First-principles data

monoclinic Ti₃Te₃S (P2₁/m) was studied in DFT (r2SCAN), where its average Bader volume per Ti atom equals 11.1 Å^3, its average Bader volume per Te atom equals 34.3 Å^3 and its average Bader volume per S atom equals 21.6 Å^3.

Within DFT (r2SCAN), trigonal Ti₄Co₂Pt₃ (P3̄m1) is found to have a real part ε1 of the complex permittivity for 633 nm light of 11 and an imaginary part of the relative permittivity at 633 nm of 23.

Pd9PtAl2 (P4/mmm) was studied in DFT (r2SCAN), where its (ρλ)_max (worst transport axis) equals 16.7 ×10⁻¹⁶ Ω m².

Within DFT (r2SCAN), La6ZnGe2S14 (P3) is found to have an electric field gradient Vzz at Zn of 0.56 ×10²¹ V/m², a (Vxx − Vyy)/Vzz at the Zn site of 0.00, a size of the Zn NMR quadrupolar coupling CQ of 1.65 MHz and a position of the highest-frequency peak in the zinc NQR spectrum of 0.496 MHz.

Within r²SCAN+rVV10, KTl3Pu2Se6 (C2/m) is found to have an electric field gradient Vzz at K of 1.52 ×10²¹ V/m², a (Vxx − Vyy)/Vzz at the K site of 0.94, a size of the K NMR quadrupolar coupling CQ of 2.22 MHz and a position of the highest-frequency peak in the potassium NQR spectrum of 1.26 MHz.

Within DFT (r2SCAN), monoclinic BaZn₂ (C2/m) is found to have a heat of formation of -0.19 eV per atom.

Within DFT (r2SCAN), orthorhombic Ca₃Zn₂In₉ (Immm) is found to have a L* (CIELAB colour) of 86, a color coordinate a* of -1, a CIELAB yellow-blue coordinate b* of -2 and a CIELAB chroma C* of 2.

tetragonal PmTb₄N₅ (I4/m) was studied in r²SCAN shifted to the HSE06 gap, where its real part of the refractive index at 589 nm with the electric field perpendicular to c equals 2.84 and its real part of the refractive index for E ∥ c at 589 nm equals 2.83.

Within DFT (r2SCAN), tetragonal HfCo₂B₂ (I4/mmm) is found to have an absorption cross section per particle volume (C_abs/V) for a small sphere immersed in water, 400 to 700 nm of 18 μm²/μm³ and an absorption cross section per particle volume (C_abs/V) for a small sphere immersed in water, 700 to 1350 nm of 4.3 μm²/μm³.

monoclinic MgPd₆In₃ (P2₁/m) was studied in DFT (r2SCAN), where its N(EF) equals 0.33 per eV per atom.

CsCl-type LuCd was studied in DFT (r2SCAN), where its Lu–Cd nearest-neighbor distance equals 3.15 angstrom.

monoclinic C₂₀H₁₀Br₂N₂ (C2/c) was studied in r²SCAN+rVV10, where its C 2p electron count per atom (filled states) equals 2.7, its occupied C 2p band center relative to the valence band maximum equals -5.02 eV, its H 1s electron count per atom (filled states) equals 0.7, its occupied H 1s band center relative to the valence band maximum equals -5.91 eV, its N 2p electron count per atom (filled states) equals 3.5 and its occupied N 2p band center relative to the valence band maximum equals -3.94 eV.

Within DFT (r2SCAN), monoclinic La₄IrPt₂ (C2/m) is found to have a La 5d electron count per atom (filled states) of 2.0, a mean energy of the filled lanthanum 5d states measured from the Fermi level of -2.48 eV, a La 4f electron count per atom (filled states) of 0.2, a mean energy of the filled lanthanum 4f states measured from the Fermi level of -2.49 eV, an Ir 5d electron count per atom (filled states) of 8.0 and a mean energy of the filled iridium 5d states measured from the Fermi level of -2.54 eV.

Within r²SCAN + spin-orbit coupling, tetragonal CaCoBN (P4/nmm) is found to have an orbital contribution to the Co magnetic moment with spins oriented along the c axis of 0.068 μ_B and a Co orbital magnetic moment (spin quantization axis along a) of 0.047 μ_B.

orthorhombic ZrTi₂ (Cmcm) was studied in DFT (r2SCAN), where its electric field gradient Vzz at Zr equals 5.65 ×10²¹ V/m², its (Vxx − Vyy)/Vzz at the Zr site equals 0.03, its size of the Zr NMR quadrupolar coupling CQ equals 24.1 MHz, its position of the highest-frequency peak in the zirconium NQR spectrum equals 7.22 MHz, its electric field gradient Vzz at Ti equals -1.47 ×10²¹ V/m² and its (Vxx − Vyy)/Vzz at the Ti site equals 0.12.

Within r²SCAN+rVV10, monoclinic LiTlSnBr₄ (P2₁/m) is found to have an average Bader volume per Li atom of 3.6 Å^3, an average Bader volume per Tl atom of 32.0 Å^3, an average Bader volume per Sn atom of 24.4 Å^3 and an average Bader volume per Br atom of 37.4 Å^3.

hexagonal Y₃Cu₄Ge₂ (P6̄2m) was studied in DFT (r2SCAN), where its average Bader volume per Y atom equals 15.4 Å^3, its average Bader volume per Cu atom equals 17.1 Å^3 and its average Bader volume per Ge atom equals 25.0 Å^3.

Within DFT (r2SCAN), tetragonal CoRuAl₂ (P4/mmm) is found to have an average Bader volume per Co atom of 17.6 Å^3, an average Bader volume per Ru atom of 21.8 Å^3 and an average Bader volume per Al atom of 5.2 Å^3.

Cs3LiPu2Se6 (C2/m) was studied in r²SCAN+rVV10 shifted to the HSE06 gap, where its refractive index nb at 589 nm equals 2.55, its n (λ = 589 nm, E at 5° to a) equals 2.55 and its refractive index n for 589 nm light polarised almost normal to the a–b plane equals 2.45.

Within DFT (r2SCAN), tetragonal ordered PdIn₀.₅Al₀.₅ (P4/mmm) is found to have a heat of formation of -0.73 eV per atom.

tetragonal Ca₃CdON₂ (P4/mmm) was studied in r²SCAN shifted to the HSE06 gap, where its real part of the refractive index at 589 nm with the electric field perpendicular to c equals 2.43 and its real part of the refractive index for E ∥ c at 589 nm equals 3.17.

triclinic K₃Mo₄O₁₃F·3H₂O (P1̄) was studied in DFT (r2SCAN), where its heat of formation equals -1.90 eV per atom.

Li2NbS3 (P-1) was studied in DFT (r2SCAN), where its Nb–S nearest-neighbor distance equals 2.41 angstrom and its Li–S nearest-neighbor distance equals 2.56 angstrom.

Within DFT (r2SCAN), monoclinic Lu₂Os₂Si₂C (C2/m) is found to have an interband ε2 at 3 eV of 15 and an interband ε2 at 5 eV of 11.